Calculated properties

HSE06 run on interstitial C atom close to the interface between SiO2 and 4H-SiC(11-20), 0.9 Å into the amorphous SiO2 from interface 1, bonded to 1 C + 2 Si at charge +2, bonded to 1 C + 2 Si at charge -2 (remark: one site in one model; shallow levels aren't counted; includes a wider rearrangement of the stack; the defect moves or rebonds away from this site; its depth differs with its charge) finished: lowest-formation-energy charge state with the Fermi level at the valence band edge of 4H-SiC = 2 e, most stable charge state when EF lies at the CBM of 4H-SiC = -2 e